Calculated properties

[PBEsol ΔSCF on r2SCAN+rVV10 geometries] bare Ru(0001) surface, surface Ru atom (bonded to 9 Ru, and to Hf of the adsorbate; 0.1 Å below the adsorbate-free surface's top heavy atom) beside intact adsorbed Hf(OtBu)4, adsorbate coverage of 0.63 per nm² (remark: its lab check passed, but had no case like this): core-level Ru 3d5/2 binding energy (from the Fermi level, calibrated to one measured line) = 279.52 eV, core-level Ru 3d5/2 binding-energy shift (relative to the substrate's own line) = -0.47 eV